{"compound": "USeO₅", "space_group": "P2₁/m", "method": "r²SCAN+D3(BJ)", "mean interlayer distance [Å]": 5.336}
{"compound": "Ba₅V₅O₁₄", "space_group": "P3̄m1", "system": "Zr_V (site 2 of 3), on 1 of 5 sublattice sites", "method": "r2SCAN", "remark": "doubtful", "substitutional energy [eV]": -1.59}
{"compound": "Li₂SrAg₂P₂", "space_group": "R3̄m", "method": "PET-MAD-S 1.6 (machine-learned potential)", "minimum optical phonon frequency ω_min at the Γ point (imaginary modes negative) [cm-1]": 67.52}
{"compound": "CaLaSi₂", "space_group": "Cmcm", "system": "(001) surface plane, 16.4 Å slab", "method": "HSE06", "workfunction [eV]": 3.70}